Simulation summary

hybrid DFT (HSE06) gives ordered Sr₀.₅Ca₀.₅SnO₃ (Imm2, No. 44) a calculated energy band gap of 3.75 eV.

MACE-MPA-0 (machine-learned potential) gives ordered BaCaSi₀.₅Ge₀.₅O₄ (Pm, No. 6) a V/N of 16.4 A^3/atom.

LDA (VWN) gives Mg₂Co₃Ga (R-3m, No. 166) (+1% biaxial strain in the (0001) plane) a magnetic moment per atom of 0.57 μB per atom.

PET-OMAD-S (machine-learned potential) gives TiV₂TaC₄ (Pmm2, No. 25) (remark: without LO-TO splitting) a highest phonon wavenumber at q = 0 (without LO–TO splitting) of 709 cm^-1.

DFT-PBEsol predicts that Mg2PbS3 (P-3m1) (+1% biaxial strain in the (0001) plane) has a calculated minimum direct band gap of 1.667 eV.

hybrid DFT (HSE06) predicts that CaLiYIn (F-43m, No. 216) (on the lattice of CaLiScIn) has a lowest zone-center optical phonon frequency (negative if imaginary) of 132.4 cm^-1.

MACE-MPA-0 (machine-learned potential) predicts that MgLaNO (Pmc21) has an E_form of -1.99 eV atom⁻¹.

DFT (r2SCAN) gives Mo₂PtAu (Cmmm, No. 65) (on the lattice of Nb2PtAu) an average DOS within approximately ±0.2 eV of the Fermi level of 0.985 states/eV per atom, a mean Fermi velocity ⟨v_F⟩ of 3.527 10⁵ m/s, a direction-averaged ω_p of 5.648 eV and a ρ × λ (directional average) of 7.768 10⁻¹⁶ Ω m².